DFT results

When As on N's site next to P on N's site in wurtzite GaN (P63mc) (charge +1, C1 symmetry, local vibrational mode: the highest of 3, in a phonon gap) is calculated with r2SCAN (remark: its lab check passed, but had no case like this), the harmonic vibrational frequency is 476 cm⁻¹. We ran HSE06 on Al-site Sc complexed with Al-site Hf in AlN (aluminum nitride) (charge 0, spin 1/2, about C1 symmetry, nucleus: Al with 4 N at 1.86 to 1.92 Å, 3.05 Å from the atom with the most spin) (remark: the isotropic part lacks core polarization) and found that its ²⁷Al Fermi contact coupling A$_{iso}$ is -4.00 MHz and its ²⁷Al anisotropic hyperfine constant b (A∥ = a + 2b) is 4.86 MHz. We ran HSE06 on an N vacancy near the interface of Si3N4 on GaN(1-100) (0.5 Å into the GaN from interface 2, at a site bonded to 3 Ga + 1 Si) (remark: one site in one model; this method missed its lab check) and found that its isotropic Ga-69 hyperfine coupling constant of the atom with the largest spin density, charge state +2 is 751.5 MHz. We ran r²SCAN + harmonic transition-state theory on O migration by the interstitial mechanism in Nb4N3 (I4/mmm) (at rest O takes a site of N and pushes that atom out, in the fastest direction, within the (001) plane, under 1 bar each of H2O and H2, as if the solution stayed dilute and no compound formed) (remark: not checked against measurements; the lowest interstitial has a host atom off its site, which may take a high barrier to reach; in the undisturbed crystal it would dissolve less, bind to vacancies more strongly and perhaps move faster; one saddle of the network is mostly a move of host atoms, with an assumed prefactor; a lower path may have been missed; reaching this path from the most stable site may cost more; beyond the dilute limit, so only a formal value) and found that its base-10 logarithm of the permeability in atoms per meter per second at 100 °C is -19.8, its base-10 logarithm of the permeability in atoms per meter per second at 400 °C is -1.8 and its base-10 logarithm of the permeability in atoms per meter per second at 800 °C is 6.7. When Y-site Bi in bixbyite Y$_{2}$O$_{3}$ (charge -3, spin 1/2, on the Y site with 6 O at a mean 2.28 Å, about C1 symmetry, nucleus: O with 3 Y at 2.13 to 2.37 Å and 1 Bi at 2.41 Å, 2.41 Å from the atom with the most spin) is calculated with HSE06 (remark: this charge is never the stable one), the ¹⁷O A-tensor eigenvalue of smallest magnitude is -11.1 MHz, the oxygen-17 hyperfine interaction tensor eigenvalue with the middle absolute value is -12.0 MHz, the principal component of A(¹⁷O) with the largest absolute value is -40.5 MHz and the A$_{iso}$^core(¹⁷O) is 7.44 MHz. When adsorbed N(CH$_{3}$)$_{2}$ on Al-terminated Al$_{3}$Ti(110) carrying 8.6 pre-adsorbed C per nm² (1.4 nm² surface supercell) is calculated with RPBE//rev-vdW-DF2 (remark: the same calculation in rev-vdW-DF2 missed its lab check on clean surfaces; the surface itself rearranges; the layer rearranges into a lower form than its reference; the layer has a lower arrangement that the search missed; may include a further rebuilding of the surface), the formation energy referenced to gas-phase CH$_{4}$, NH$_{3}$ and H$_{2}$ is 0.55 eV and the E$_{ads}$ − E$_{ads}$(clean surface), positive if weaker is -1.23 eV. We ran DD-PBE0 on HSE06 geometries on a H interstitial defect complexed with a C antisite on the Si site in β-SiC (3C polytype, charge 0, spin 1/2, about C3v symmetry, nucleus: Si with 4 C at 1.88 to 1.90 Å, 2.63 Å from the atom with the most spin, mean of 3 alike) (remark: the isotropic part lacks core polarization) and found that its ²⁹Si a$_{iso}$ is -43.1 MHz and its b(²⁹Si) (A∥ = a + 2b) is -2.76 MHz. When monolayer NbOCl$_{2}$ in the NbOI$_{2}$ structure (relaxed from an initially polar configuration at a biaxial strain of -1%) is calculated with r²SCAN+rVV10 (remark: not checked against measurements), the σ^2D along the metal–oxygen chain axis (positive if tensile) is -1.30 N/m and the 2D stress along the halide-bridging axis, tensile taken as positive is -0.81 N/m.